Formula & Symmetry & Case & Method & ΔE$_{f}$ [eV atom⁻¹] & experimental value \\
\hline
cubic lanthanum(III) hydride & - & - & r2SCAN & -0.68 & - \\
fluorite-type CoSi2 & Fm-3m & - & PBEsol & -0.58 & formation enthalpy = -102.9 kJ/mol \\
GeIr$_{2}$Se$_{3}$ & R$\bar{3}$ & spin-unpolarized & r2SCAN+rVV10 & -0.30 & - \\
Ni3Ga2Si & P6/mmm & - & r2SCAN & -0.34 & - \\
BrCl (bromine(I) chloride) & Cmcm & - & HSE06+D3 & -0.08 & - \\
SiSeS & Ima2 & - & HSE06 & -0.65 & - \\
Pa$_{3}$Ir$_{3}$Sb$_{4}$ & I$\bar{4}$3d & - & r2SCAN & -0.90 & - \\
KSn$_{2}$I$_{5}$ & I4/mcm & - & r2SCAN+rVV10 & -0.81 & - \\
Pb(SCN)Cl & P$\bar{1}$ & - & r2SCAN & -0.38 & - \\
SrAgPb & P$\bar{6}$m2 & - & r2SCAN & -0.49 & - \\
Na$_{2}$TiOBr$_{4}$ & Imm2 & - & rev-vdW-DF2 & -1.68 & - \\
Li$_{3}$RhH$_{4}$ & Cmcm & - & r2SCAN & -0.47 & - \\